Computed values

Q: What does ωB97X-D3(BJ) give for the gas-phase reaction Ru(tmm)(CO)2 + Si(OH)(CH3)(OSiH3)2 → RuH(OSi(CH3)(OSiH3)2)(tmm)(CO)2 (second reactant: a molecular model of a silanol beside a methyl; surface modeled: a low-k organosilicate; tmm: trimethylenemethane)?
A: The activation entropy ΔS‡ at 298 K and 1 bar (triplet pathway, relative to isolated reactants) is -176.8 J/(mol K) and the ZPE correction to ΔH‡ (triplet surface, relative to separated reactants) is -19.2 kJ mol⁻¹.